First-principles data

Crystal	Space group	Case	Theory	Electron affinity [eV]
K3Ta2S11	C2/c	(001) surface, ending in S (out of KS2) over KS (out of KS2) and K, from the bulk band edges	HSE06	2.64